DD-PBE0 on HSE06 geometries run on 3C-SiC (F-43m), substitutional Cu impurity at the Si site (Cu_Si), 3C polytype, charge 0, spin 3/2, about Td symmetry, nucleus: Si with 4 C at 1.88 to 1.89 Å, 6.17 Å from the atom with the most spin, mean of 12 alike finished: integrated spin magnetization in the atom's Voronoi volume = 0.003 electrons
DD-PBE0 on HSE06 geometries run on monoclinic HfO2 (P21/c), substitutional Be impurity at the Hf site (Be_Hf), charge -1, spin 1/2, about C1 symmetry, nucleus: Hf with 7 O at 2.03 to 2.20 Å, 2.19 Å from the atom with the most spin (remark: this charge is never the stable one) finished: integrated spin magnetization in the atom's Voronoi volume = -0.013 electrons